DFT results

Within r²SCAN+rVV10, Rb2PtSe2(110) surface in Immm is found to have an ionisation energy of 3.0 eV.
Within DFT (r2SCAN), MgAgSb(001) surface in I-4c2 is found to have an ionisation energy of 4.4 eV.